First-principles data

According to DFT-LDA, Ga4P2AsSb (space group Cm, monoclinic) ([100], [010] shear strain component = +1.5%) has a calculated E_gap of 0.00 eV.

At the DFT-LDA level, BaSrNiAsO6 (space group F-43m, cubic) (+3% strain along [001], no Poisson relaxation) shows a calculated E_gap of 0.00 eV.

At the DFT (PBE) level, CuAgNiGa (space group F-43m) shows a calculated E_gap of 0.00 eV.

At the PBE+D2 level, Na2HCl (space group R-3m, rhombohedral) ((0001) plane strained biaxially by +3%, remaining dimensions unchanged) shows a calculated E_gap of 4.03 eV.